{"formula": "wurtzite ZnO", "sg": "P63mc", "case": "Pt on Zn's site, neutral, 2 unpaired electrons, Pt relaxed off the site, 1e20 defects/cm³", "xc": "PBEsol (partly with r2SCAN force constants) + T-matrix and Boltzmann transport", "remark": "the same calculation in r2SCAN missed its lab check; leaves out scattering by the defect's spin or reorientation; sensitive to a small gap between the defect's levels", "avg. phonon-defect relaxation rate 1/τ_def (f = 1.5 THz) [ns⁻¹]": 22, "avg. phonon-defect relaxation rate 1/τ_def (f = 2 THz) [ns⁻¹]": 56, "avg. phonon-defect relaxation rate 1/τ_def (f = 3 THz) [ns⁻¹]": 57, "avg. phonon-defect relaxation rate 1/τ_def (f = 4 THz) [ns⁻¹]": 50}
{"formula": "wurtzite AlN", "case": "Ti(Al) defect, 1 × 10^20 defects per cm^3, each with charge -1 and 2 unpaired electrons, no phonon scattering by free carriers", "xc": "PBEsol (partly with r2SCAN force constants) + T-matrix and Boltzmann transport", "remark": "the same calculation in r2SCAN missed its lab check on dopants that give free carriers; the defect's scattering is probably a little low; leaves out scattering by the defect's spin or reorientation", "avg. phonon-defect relaxation rate 1/τ_def (f = 2 THz) [ns⁻¹]": 1.0, "avg. phonon-defect relaxation rate 1/τ_def (f = 3 THz) [ns⁻¹]": 9.9, "avg. phonon-defect relaxation rate 1/τ_def (f = 4 THz) [ns⁻¹]": 130, "avg. phonon-defect relaxation rate 1/τ_def (f = 6 THz) [ns⁻¹]": 170, "avg. phonon-defect relaxation rate 1/τ_def (f = 8 THz) [ns⁻¹]": 110, "avg. phonon-defect relaxation rate 1/τ_def (f = 12 THz) [ns⁻¹]": 96}